Calculated properties

| formula | space group | system | functional | remark | result |
|---|---|---|---|---|---|
| double perovskite Ba₂InSbO₆ | - | Si(Sb) center, defect formation energy minimized over growth conditions | r²SCAN with HSE06 band edges | further charges may be stable | formation energy ΔEf with the Fermi level at the center of the bandgap 3.42 eV |
| Hf1 O4 Zr1 (100) | Cmmm, No. 65 | terminated by O over HfZrO₂, from the bulk band edges | HSE06 | - | electron affinity 3.18 eV |